DFT results

cubic polonium (Pm-3m); DFT-r2SCAN; density of states within about 0.4 eV of the Fermi energy: 0.569 states/eV per atom; VRH shear modulus G: 10.94 GPa; Hill Young's modulus E<sub>H</sub>: 30.55 GPa; C11: 99.14 GPa; C12: 24.19 GPa; C44: 3.16 GPa
orthorhombic plutonium diantimonide (Cmce); DFT-PBEsol; average volume per atom: 26.0 Å³ per atom
cubic Mg<sub>2</sub>ZrO<sub>4</sub> (Fd-3m), neutral oxygen vacancy, relative to the pure elements, supercell of 28 atoms; DFT-HSE06 (remark: doubtful: it includes the strain energy of another functional's geometry); defect formation energy: 6.66 eV
Hf2ZnIn (P4/mmm); HISS; calculated band gap E<sub>g</sub>: 0.00 eV
monoclinic Zn<sub>2</sub>Cr<sub>3</sub>O<sub>8</sub> (C2/m), (100) face, film 9.5 angstroms in thickness; DFT-r2SCAN; net magnetization: 0.46 μB per atom
Mg5Ni (P4/mmm), (101) surface, 9.0 Å film; TASK; work function Φ: 3.20 eV
rhombohedral NaRuBi<sub>2</sub>O<sub>6</sub> (R3), selenium replacing oxygen (3-fold site), substituted fraction x = 1/18; SCAN+rVV10; density of states within about 0.4 eV of the Fermi energy: 0.456 states/eV per atom
Ti5O2 (C2/c), (001) surface, 5.4 Å film; PBEsol+DMFT; largest long-lived d-shell local moment in the paramagnetic state: 0.279 Bohr magnetons; maximum instantaneous local moment of a d shell: 1.669 Bohr magnetons; quasiparticle mass enhancement 1/Z: 1.264
Ti2InN (P63/mmc), Mg substituting for In, 1 in 8; DFT-PBEsol; substitutional energy: 0.36 eV
SnGe5Si8 (Imm2), As substituting for Ge (site 3 of 5), 1 in 10; DFT-HSE06 (remark: doubtful: the k-mesh, or the interpolation on it, may be too coarse); calculated largest eigenvalue gap in the neighborhood of the Fermi level: 0.745 eV
CaCuIn (P-62m), (10-10) surface, 19.1 Å film; r²SCAN+SOC; work function Φ: 2.84 eV
YZnPS, two-dimensional structure; DFT-r2SCAN; unit-cell parameter a: 4.023 Å; thickness t measured between outermost atomic centres: 9.500 Å
tetragonal BaAu<sub>3</sub>Si (I4mm), (100) face, film 7.0 angstroms in thickness; DFT-r2SCAN; density of states within about 0.2 eV of the Fermi energy: 0.418 states/eV per atom
tetragonal BaCaSb (P4/nmm), (100) face, film 12.3 angstroms in thickness; r²SCAN+D3(BJ)+SOC; work function Φ: 2.67 eV
tetragonal HfMnPd<sub>14</sub> (P4/mmm), neutral manganese-on-palladium antisite (site 2 of 5), relative to the pure elements, supercell of 32 atoms; SOGGA (remark: doubtful: it includes the strain energy of another functional's geometry); defect formation energy: 1.25 eV
tetragonal BaPtGe<sub>3</sub> (I4mm), copper replacing platinum, substituted fraction x = 1/5; DFT-r2SCAN; density of states within about 0.4 eV of the Fermi energy: 0.319 states/eV per atom